{"compound": "PtSeS", "space_group": "R3m, No. 160", "method": "HSE06", "HSE06 Fermi surface complexity factor for electrons": 3.9, "effective mass m* of electrons along the axis of smallest mass from the HSE06 hybrid functional [m_0]": 0.43, "m_e* (HSE06, heaviest direction) [m_0]": 0.56, "smallest HSE06 direct gap between the first and second conduction bands near the band edge [eV]": 1.42, "assured N_v*K* for electrons (HSE06)": 3.7, "assured m*_DOS,e (HSE06) [m_0]": 1.04}
{"compound": "Mg2TiS4 (magnesium titanium sulfide)", "space_group": "Cmmm, No. 65", "method": "HSE06", "HSE06 Fermi surface complexity factor for electrons": 2, "effective mass m* of electrons along the axis of smallest mass from the HSE06 hybrid functional [m_0]": 0.25, "m_e* (HSE06, heaviest direction) [m_0]": 3.99, "smallest HSE06 direct gap between the first and second conduction bands near the band edge [eV]": 0.96, "assured N_v*K* for electrons (HSE06)": 2, "assured m*_DOS,e (HSE06) [m_0]": 0.96}